{"formula": "V_N–Cl pair near the Si₃N₄/Al₀.₂₅Ga₀.₇₅N heterointerface on the polar faces", "case": "1.4 Å into the Al0.25Ga0.75N from interface 1, the metal face, (0001), of Al0.25Ga0.75N against Si3N4", "xc": "HISS", "remark": "one site in one model; shallow levels aren't counted", "thermodynamically stable charge state for all Fermi levels in the Al₀.₂₅Ga₀.₇₅N gap [e]": 2}